First-principles data

ordered AlAs0.6Sb0.4 (Imm2) by DFT (PBEsol) (remark: without LO-TO splitting) -> ω_max(Γ) 351 cm^-1
IrRh (I41/amd) by HSE03 -> calculated energy gap 0.00 eV